Calculated properties

Task: estimate the r2SCAN meta-GGA result for ScRhCuSn intermetallic (F-43m).
Answer: R(450 nm) 43 %, R(550 nm) 39 %, R(633 nm) 54 % and R(650 nm) 55 %

Task: estimate the r2SCAN meta-GGA result for HfNb3Al2C2 (P3m1).
Answer: R(450 nm) 46 %, R(550 nm) 44 %, R(633 nm) 47 % and R(650 nm) 48 %